Calculated properties

PBEsol predicts that the neutral point defect Va$_\text{O}$ (site 1 of 4) in orthorhombic Hf$_{2}$TiN$_{2}$O$_{3}$ in Amm2, No. 38 (48-atom simulation cell) has an average outward displacement of the defect's nearest neighbors of 0.010 Å and a largest atomic shift in the host crystal of 0.045 Å.
r²SCAN+SOC gives the point defect Pb$_\text{P}$ (next to 2 P) in tetragonal HgP$_{2}$ in P4$_{3}$2$_{1}$2, No. 96 (1-in-32 replacement) (remark: doubtful: it includes the strain energy of another functional's geometry) a substitutional energy of 1.4 eV.